First-principles data

Ca5Pd2Ga (I4/mcm) / r2SCAN / Vzz at the Pd nucleus: -7.13 ×10²¹ V/m² / ηQ(Pd): 0.04 / abs(CQ) for Pd: 114 MHz / highest-frequency Pd NQR line: 34.1 MHz / Vzz at the Ga nucleus: 0.68 ×10²¹ V/m² / ηQ(Ga): 0.00
Ca5MgN (Immm) / r2SCAN+rVV10 / mean atoms-in-molecules (AIM) charge on Ca: 1.07 e / mean atoms-in-molecules (AIM) charge on Mg: -3.23 e / mean atoms-in-molecules (AIM) charge on N: -2.14 e
Sr2CrNpO6 (P-1), 237Np Mössbauer parameters / r2SCAN / Np Mössbauer isomer shift with respect to NpAl2: -39 mm/s
La3RhSi2 (Pnma) / r2SCAN / Vzz at the Rh nucleus: 22.3 ×10²¹ V/m² / ηQ(Rh): 0.25
C13H18N2O4S (P-1) / r2SCAN+rVV10 shifted to the HSE06 gap / absorption threshold for vertical transitions at α = 1 μm⁻¹: 4.85 eV / calculated excess of the optical onset over the energy gap: 0.01 eV / absorption threshold for vertical transitions at α = 10 μm⁻¹: 4.90 eV / direct contribution to the absorption coefficient at 589 nm: 0.00 per μm / maximum theoretical PV efficiency for a 0.5-micrometer-thick absorber (direct absorption only): 0.0 %
Ba2Pt2Sb (C2/c) / r2SCAN+rVV10 / unscreened intraband plasma energy: 2.25 eV / lowest principal unscreened plasma frequency: 1.61 eV / lowest volume plasmon energy Ep: 11.68 eV / solar absorptance of an opaque sample: 54 % / daylight transmittance of a 10 nm film: 33 % / hyperbolic spectral bandwidth Δ(ħω): 0.12 eV
UPd5Al2 (I4/mmm) / r2SCAN (remark: metallic, and in good metals electrons carry most of the heat) / electronic thermal conductivity at 300 K from the Wiedemann–Franz law (PBEsol): 37 W/mK / B/G: 2.85 / longitudinal speed of sound: 4.53 km/s / vt: 2.21 km/s / average elastic wave velocity vm: 2.49 km/s / Debye characteristic temperature: 293 K / minimum lattice thermal conductivity: 0.78 W/mK
YbCuW2O8 (P2/c) / r2SCAN / mean atoms-in-molecules (AIM) charge on Yb: 2.11 e / mean atoms-in-molecules (AIM) charge on Cu: 1.05 e / mean atoms-in-molecules (AIM) charge on W: 3.08 e / mean atoms-in-molecules (AIM) charge on O: -1.16 e